DFT results

LDA run on Ru3CuNiAl5 in Pm (remark: doubtful: it includes the strain energy of another functional's geometry) finished: mixing energy relative to Ru3Ni2Al5 and Ru3Cu2Al5 in the P2/m structure = -2.892 meV per atom